## InGaSSe (space group R3m), sheet, 4 layers
PBE+D3 results
remark: doubtful
electron affinity: 4.05 eV

## ThOSe (space group P4/nmm, tetragonal), (100)-oriented surface, 6.0 Å film
GGA-PBEsol results
electron affinity: 2.82 eV

## zinc-blende AlAs (space group F-43m, cubic), (110)-oriented surface, 6.1 Å film
PBE+D3 results
electron affinity: 5.11 eV
experimental value: AlAs (F-43m): electron affinity 3.5 eV (300 K)

## MgSnO2 (space group P21/m, monoclinic), (010)-oriented surface, 7.0 Å film
GGA-PBE results
electron affinity: 2.86 eV